DFT results

P at the Σ3(110) twist GB in bcc Mo, occupying Mo lattice sites, 4.75 solutes per nm² / r²SCAN + Landauer transport (remark: this method missed its lab check on pure metals' clean boundaries; the solute changed the boundary's structure; may not be converged) / excess specific resistance relative to the clean boundary 0.191 fΩ m² / area-specific resistance 0.951 fΩ m² / average probability of electron reflection 52.4 % / areal Landauer conductance 0.5508 ×10¹⁵ S/m²
dissociation of COOH* into CO2* and H* on Si-terminated hexagonal MoSi2(10-11) / harmonic transition-state theory on rev-vdW-DF2 (remark: this method missed its lab check on barriers; the surface itself rearranges) / log₁₀ of the forward rate constant kf (s⁻¹) at 200 °C 5.1 / log₁₀ of the forward rate constant kf (s⁻¹) at 300 °C 6.5 / log₁₀ of the forward rate constant kf (s⁻¹) at 400 °C 7.5